1. ordered W0.75Mo0.25N (space group Fmm2): GGA-PBEsol density of states within about 0.4 eV of the Fermi level 0.513 states/eV per atom